Simulation summary

BEEF-vdW on rescaled rev-vdW-DF2 geometries gives outward diffusion of F at the Sc-terminated ScSi(010) surface (axes c < a < b, the most weakly bound atom of an adsorbed layer of 10.3 F atoms/nm² (6 per cell), with the others left on the surface, from its most stable site 2.15 to 4.3 Å deep to that up to 2.15 Å deep) (remark: not checked against measurements; a whole plane shifted sideways, so it may depend on the slab's size; the saddle leads to a state with a displaced host atom; the saddle leads to a state with another adatom moved) an energy barrier for the entire pathway, neglecting zero-point vibrational energy of 1.06 eV.

collision-limit rate theory on PBE0-D3(BJ)//ωB97X-D3(BJ) gives the gas-phase ligand exchange Co(Me-amd)2 + Zn(C2H5)2 → Co(Me-amd)(C2H5) + Zn(Me-amd)(C2H5) (Me-amd: N,N'-dimethylacetamidinate) (remark: not checked against measurements; no saddle was found, and the real rate may be far lower; a ground state's spin is unsure) a log10 k$_∞$ at 100 °C (upper limit, k$_∞$ in cm³ molecule⁻¹ s⁻¹) of -16.7, a log10 k$_∞$ at 200 °C (upper limit, k$_∞$ in cm³ molecule⁻¹ s⁻¹) of -14.9, a log10 k$_∞$ at 300 °C (upper limit, k$_∞$ in cm³ molecule⁻¹ s⁻¹) of -13.7 and a log10 k$_∞$ at 400 °C (upper limit, k$_∞$ in cm³ molecule⁻¹ s⁻¹) of -12.9.

r²SCAN predicts that the niobium–fluorine complex (Nb$_{\mathrm{Hf}}$–F$_{\mathrm{i}}$) in monoclinic hafnium oxide (in the q = 0 charge state) (remark: such values missed their lab check) has an initial-state O 1s core-level binding energy shift relative to the pristine crystal for an atom 3.2 Å from the defect center of 0.55 eV, an initial-state O 1s core-level binding energy shift relative to the pristine crystal for an atom 3.4 Å from the defect center of 0.22 eV, an initial-state O 1s core-level binding energy shift relative to the pristine crystal for an atom 3.6 Å from the defect center of -0.15 eV, an initial-state O 1s BE shift vs. pristine bulk (one atom at 3.9 Å from the defect center, lower-valued of 2 distinct environments there) of -0.16 eV and an O 1s BE shift vs. defect-free bulk in the initial-state approximation (single atom 3.9 Å from the defect centre, higher-valued of 2 environments at this distance) of 0.34 eV.

harmonic transition-state theory on rev-vdW-DF2 gives *H$_2$O → *OH + *H on Mo(321) predosed with chlorine to 7.2 atoms nm⁻² (surface cell area 1.11 nm²) (remark: this method missed its lab check on clean surfaces' barriers; any barrier to entering the layer is left out) a log10 of the reactive sticking probability at 300 °C, assuming no blocking by the layer of 0.0.